DFT results

Calculations on O8Ru3Sr2 (100) (C2/m) (top layer Sr, then 4 O) with r²SCAN (remark: The ionisation energy lies outside the usual range, so it may be wrong) yield a half the trace of the surface stress tensor (tensile positive) of -0.7 N/m.
With r²SCAN+U+rVV10, we obtain for Tl2MnF5·H2O (010) (Cmcm) (top layer 2 F, then 2 Tl) a half the trace of the surface stress tensor (tensile positive) of 0.4 N/m.
With r²SCAN, we obtain for C2WY (100) (Pnma) (top layer C, then C and YW) a half the trace of the surface stress tensor (tensile positive) of -4.3 N/m.
With r²SCAN, we obtain for Ba2In6Mg (10-10) (P-3m1) (top layer In, then Ba) a half the trace of the surface stress tensor (tensile positive) of 0.9 N/m.